{"compound": "Cu2 Ga1 La1 P1", "space_group": "No. 107", "method": "r2SCAN", "average QTAIM atomic volume of La [Å3]": 21.0, "average QTAIM atomic volume of Cu [Å3]": 14.2, "average QTAIM atomic volume of Ga [Å3]": 16.7, "average QTAIM atomic volume of P [Å3]": 20.2}
{"compound": "Ge3 La1 Pd1", "space_group": "No. 107", "method": "r2SCAN", "E_form [eV atom⁻¹]": -0.7}
{"compound": "Pd3Ag4", "space_group": "C2/m", "method": "r2SCAN", "400–700 nm absorption cross section per volume of a sphere in water in the small-particle limit [μm²/μm³]": 22, "700–1350 nm absorption cross section per volume of a sphere in water in the small-particle limit [μm²/μm³]": 5.6}
{"compound": "As1 Hf9 W4", "space_group": "No. 194", "method": "r2SCAN", "E_form [eV atom⁻¹]": -0.3}
{"compound": "O1 Sc2 Sn1", "space_group": "No. 62", "method": "r2SCAN", "D(EF) [per eV per atom]": 0.42}
{"compound": "C12H32CaO19", "space_group": "C2", "method": "HSE06", "theoretical min. direct gap [eV]": 6.57, "theoretical fundamental gap including spin–orbit effects [eV]": 6.49}
{"compound": "Au4 Cu1 Ga2 La1", "space_group": "No. 166", "method": "r2SCAN", "E_form [eV atom⁻¹]": -0.4}
{"compound": "Hf2 Pd1 Sb3", "space_group": "No. 115", "method": "r2SCAN", "intensity reflection coefficient at 450 nm [%]": 42, "intensity reflection coefficient at 550 nm [%]": 46, "intensity reflection coefficient at 633 nm [%]": 55, "intensity reflection coefficient at 650 nm [%]": 57}
{"compound": "Cs4Ru2OCl10", "space_group": "Pbca", "method": "r2SCAN+rVV10", "per-atom electron population of the occupied Cs(5p) states": 6.0, "centroid of the occupied Cs 5p PDOS (E_VBM = 0) [eV]": -6.84, "per-atom electron population of the occupied Ru(4d) states": 6.3, "centroid of the occupied Ru 4d PDOS (E_VBM = 0) [eV]": -2.66, "per-atom electron population of the occupied O(2p) states": 4.5, "centroid of the occupied O 2p PDOS (E_VBM = 0) [eV]": -6.09}
{"compound": "Ti2Zn3Ga3", "space_group": "Pmmm", "method": "r2SCAN", "E_form [eV atom⁻¹]": -0.4}
{"compound": "Al1 Ca1 Pt2", "space_group": "No. 59", "method": "r2SCAN", "magnitude of the Al quadrupole coupling constant [MHz]": 10.8, "frequency of the uppermost Al NQR line [MHz]": 3.20}
{"compound": "Ag2 Al2 Y1", "space_group": "No. 129", "method": "r2SCAN", "V/N [A^3/atom]": 20}
{"compound": "BiAuTe", "space_group": "P3m1", "method": "r2SCAN+rVV10", "distance between the nearest gold and tellurium atoms [Å]": 2.86, "distance between the nearest bismuth and gold atoms [Å]": 2.87}
{"compound": "Ge3 La1 Pd2", "space_group": "No. 139", "method": "r2SCAN", "dNN(Ge–Ge) [Å]": 2.46, "distance between the nearest palladium and germanium atoms [Å]": 2.50, "distance between the nearest lanthanum and germanium atoms [Å]": 3.28}
{"compound": "Au2 Y1 Zn4", "space_group": "No. 65", "method": "r2SCAN", "ε2^inter(0.5 eV)": 85, "ε2^inter(0.75 eV)": 48, "ε2^inter(1 eV)": 29, "ε2^inter(1.25 eV)": 21, "ε2^inter(1.5 eV)": 17, "ε2^inter(2 eV)": 16}
{"compound": "Sr5Mg4Ag", "space_group": "P4/mmm", "method": "r2SCAN", "C11 [GPa]": 32.6, "C12 [GPa]": 16.3, "C13 [GPa]": 17.8, "C33 [GPa]": 28.7, "C44 [GPa]": 16.1, "C66 [GPa]": 18.0}
{"compound": "As1 O1 Y2", "space_group": "No. 59", "method": "r2SCAN", "average partial charge on yttrium by Bader partitioning [e]": 1.80, "average partial charge on arsenic by Bader partitioning [e]": -2.12, "average partial charge on oxygen by Bader partitioning [e]": -1.47}
{"compound": "Ba4IrAg3", "space_group": "Pm", "method": "r2SCAN", "E_form [eV atom⁻¹]": -0.2}
{"compound": "Ba1 Co1 O2", "space_group": "No. 152", "method": "r2SCAN+U shifted to the HSE06 gap", "long-wavelength refractive index": 1.97, "high-frequency dielectric constant": 3.90, "index of refraction n for 589 nm light": 2.03, "long-wavelength birefringence": 0.001, "Δn at 589 nm": 0.002, "νd": 21}
{"compound": "Pd1 Sn1 Y1", "space_group": "No. 189", "method": "r2SCAN", "dip position in the reflection spectrum [nm]": 520, "reflectance R(λ_dip) [%]": 41}
{"compound": "Ag1 Pd2 Ta1", "space_group": "No. 123", "method": "r2SCAN", "ρλ along the worst axis [×10⁻¹⁶ Ω m²]": 11.8}
{"compound": "Ag2 Cs2 S4 Th1", "space_group": "No. 12", "method": "r2SCAN+rVV10", "CBM effective mass [m_e]": 0.75}
{"compound": "Y3Pd12In", "space_group": "P4/mmm", "method": "r2SCAN", "average partial charge on yttrium by Bader partitioning [e]": 1.73, "average partial charge on palladium by Bader partitioning [e]": -0.50, "average partial charge on indium by Bader partitioning [e]": 0.84}
{"compound": "Sr4GaP", "space_group": "Cmmm", "method": "r2SCAN", "magnetic moment [Bohr magnetons per atom]": 0.1}